1. NiRhAgCu3 (I4/mmm): HSE06 (remark: doubtful: it includes the strain energy of another functional's geometry) formation energy referenced to the P4/mmm phases of Rh2AgCu3 and Ni2AgCu3 -75.76 meV per atom